{"formula": "Sr3MgFe2O9", "sg": "P-3m1, trigonal", "case": "-3% (0001) biaxial strain", "xc": "r2SCAN", "net magnetic moment μ [μB per atom]": 0.00}
{"formula": "Fe2Mo", "sg": "P63/mmc, hexagonal", "xc": "MS2", "net magnetic moment μ [μB per atom]": 0.67}
{"formula": "CoNi7", "sg": "Fm-3m, cubic", "xc": "r2SCAN", "net magnetic moment μ [μB per atom]": 0.87}
{"formula": "TiAg8", "sg": "I4/mmm, tetragonal", "xc": "PBEsol+SOC", "net magnetic moment μ [μB per atom]": 0.14}
{"formula": "Fe", "sg": "Fm-3m", "case": "+3.6% shear strain between [001] and [110]", "xc": "PBEsol", "net magnetic moment μ [μB per atom]": 0.49, "lab value": "unstrained Fe (α, bcc, Im-3m): saturation moment per atom 2.216 μB"}
{"formula": "Co3Ag2Cu", "sg": "C2/m, monoclinic", "case": "with the lattice vectors of Co3Pt2Cu", "xc": "vdW-DF-cx", "net magnetic moment μ [μB per atom]": 0.79}
{"formula": "Al5MoRh4", "sg": "P4/mmm, tetragonal", "xc": "r2SCAN", "net magnetic moment μ [μB per atom]": 0.08}
{"formula": "CoMn", "sg": "P3m1, trigonal", "xc": "PBEsol", "net magnetic moment μ [μB per atom]": 0.56}
{"formula": "C10H12Br2CuN4O2", "sg": "P-1", "case": "at 2 GPa", "xc": "optB86b-vdW", "net magnetic moment μ [μB per atom]": 0.03}
{"formula": "PbMn2F6", "sg": "P-31m", "case": "spins alternating (0001) planes", "xc": "optB88-vdW+U+SOC", "net magnetic moment μ [μB per atom]": 0.00}
{"formula": "CoNi", "sg": "Pm-3m, cubic", "xc": "WC", "net magnetic moment μ [μB per atom]": 1.14, "lab value": "Co0.5Ni0.5 (alloy, fcc, Fm-3m): saturation moment per atom 1.173 μB (298 K)"}
{"formula": "CoPt2Cu5", "sg": "I4/mmm", "xc": "r2SCAN", "remark": "doubtful", "net magnetic moment μ [μB per atom]": 0.25}